Calculated properties

With transition-state theory on optB88-vdW//r²SCAN+rVV10, we obtain for the reaction O-H* + Hf(NMe2)4 → O-Hf(NMe2)3* + HNMe2 (Hf(NMe2)4 = tetrakis(dimethylamido)hafnium) at a full inhibitor layer of (3-aminopropyl)triethoxysilane (bound by APTES + H* → SiC7H18NO2* + C2H6O; 1.4 per nm²), less one molecule per cell, on amorphous SiO2 with 4.1 OH per nm² (1.45 nm² cell, gas at 10 Pa) (remark: not checked against measurements; from a constrained structure, not a true saddle; one patch of a glass that a learned potential made; the slab has a lower form; with estimated vibrations) a log10 of the net rate per site in s⁻¹, ignoring competing reactions (150 °C) of 4.1, a log10 of the net rate per site in s⁻¹, ignoring competing reactions (250 °C) of 4.1 and a log10 of the net rate per site in s⁻¹, ignoring competing reactions (350 °C) of 4.0.

With transition-state theory on optB88-vdW//r²SCAN+rVV10, we obtain for the reaction Hf(NMe2)4 → C8H23HfN4* + H* (by C-H scission; Hf(NMe2)4 = tetrakis(dimethylamido)hafnium) at a full inhibitor layer of butanethiol (bound by BuSH → C4H9* + S* + ½ H2; 2.7 per nm²), less one molecule per cell, on clean (110) facet of W (cell footprint 1.48 nm², gas pressure set to 10 Pa) (remark: not checked against measurements; an unconfirmed saddle; assumes that the H is carried off; with estimated vibrations) a log10 of the net rate per site in s⁻¹, ignoring competing reactions (150 °C) of 3.1, a log10 of the net rate per site in s⁻¹, ignoring competing reactions (250 °C) of 1.2 and a log10 of the net rate per site in s⁻¹, ignoring competing reactions (350 °C) of 0.0.

Calculations on the reaction Ta(NtBu)(NMe2)3 → TaC10H27N4* (in which the surface's N-Si bond parts; Ta(NtBu)(NMe2)3 = (tert-butylimido)tris(dimethylamido)tantalum) on amorphous Si3N4 with 4.3×10¹⁴ cm⁻² NH2 and 4.3×10¹⁴ cm⁻² NH (cell footprint 1.16 nm², gas pressure set to 10 Pa) with transition-state theory on optB88-vdW//r²SCAN+rVV10 (remark: r2SCAN+rVV10 missed its lab check on sticking probabilities; crowded by its periodic images; its edge-sharing tetrahedra may be unusually reactive; one patch of a glass that a learned potential made; other bonds change too; the product can fall back, so it assumes a further step that takes 1 s; the slab has a lower form; with estimated vibrations) yield a log10 of the net rate per site in s⁻¹, ignoring competing reactions (150 °C) of -4.0, a log10 of the net rate per site in s⁻¹, ignoring competing reactions (250 °C) of -3.9, a log10 of the net rate per site in s⁻¹, ignoring competing reactions (350 °C) of -4.0 and a log10 of the net rate per site in s⁻¹, ignoring competing reactions (450 °C) of -5.1.

Calculations on the reaction O-H* + HfCp(NMe2)3 → O-Hf(C5H5)(NMe2)2* + HNMe2 (HfCp(NMe2)3 = (cyclopentadienyl)tris(dimethylamido)hafnium) at a full inhibitor layer of methanethiol (bound by MeSH + OH* → CH3S* + H2O; 3.3 per nm²) on amorphous HfO2 with 6.7 OH per nm² (1.19 nm² cell, gas at 10 Pa) with transition-state theory on optB88-vdW//r²SCAN+rVV10 (remark: not checked against measurements; a spectator ligand has slipped on or left its metal; one patch of a glass that a learned potential made; the top may be a constrained point on the way into the layer; with estimated vibrations) yield a log10 of the net rate per site in s⁻¹, ignoring competing reactions (150 °C) of -13.5, a log10 of the net rate per site in s⁻¹, ignoring competing reactions (250 °C) of -12.3 and a log10 of the net rate per site in s⁻¹, ignoring competing reactions (350 °C) of -11.5.

Calculations on the reaction O-H* + SiH3Cl → O-SiH2Cl* + H2 on amorphous Al2O3 with 7.2 OH per nm² (1.11 nm² cell, gas at 10 Pa) with transition-state theory on optB88-vdW//r²SCAN+rVV10 (remark: r2SCAN+rVV10 missed its lab check on sticking probabilities; a higher saddle may lie on the way; includes a surface proton's move; one patch of a glass that a learned potential made; other bonds change too; the slab has a lower form; with estimated vibrations) yield a log10 of the net rate per site in s⁻¹, ignoring competing reactions (150 °C) of -0.8, a log10 of the net rate per site in s⁻¹, ignoring competing reactions (250 °C) of -0.7, a log10 of the net rate per site in s⁻¹, ignoring competing reactions (350 °C) of -0.6 and a log10 of the net rate per site in s⁻¹, ignoring competing reactions (450 °C) of -0.5.

Calculations on the reaction Ru(PhEt)(Et-chd) → Ru(PhEt)* + Et-chd* (Ru(PhEt)(Et-chd) = (1-ethyl-1,4-cyclohexadiene)(ethylbenzene)ruthenium) at a full inhibitor layer of butanethiol (bound by BuSH → C4H9S* + ½ H2; 5.7 per nm²), less one molecule per cell, on bare Ru(0001) (1.57 nm² cell, gas at 10 Pa) with transition-state theory on r²SCAN+rVV10 (remark: not checked against measurements; from a constrained structure, not a true saddle; the final products' energy is unknown; with estimated vibrations) yield a log10 of the net rate per site in s⁻¹, ignoring competing reactions (150 °C) of -50.9, a log10 of the net rate per site in s⁻¹, ignoring competing reactions (250 °C) of -41.2 and a log10 of the net rate per site in s⁻¹, ignoring competing reactions (350 °C) of -34.6.

With transition-state theory on r²SCAN+rVV10, we obtain for the reaction MoO2Cl2 → MoO2Cl* + Cl* at a full inhibitor layer of chlorotrimethylsilane (bound by SiMe3Cl → SiC3H9* + Cl*; 2.0 per nm²), less one molecule per cell, on bare Mo(110) (1.54 nm² cell, gas at 10 Pa) (remark: not checked against measurements; an upper limit; with estimated vibrations) a log10 of the net rate per site in s⁻¹, ignoring competing reactions (250 °C) of 4.2, a log10 of the net rate per site in s⁻¹, ignoring competing reactions (400 °C) of 4.2 and a log10 of the net rate per site in s⁻¹, ignoring competing reactions (550 °C) of 4.1.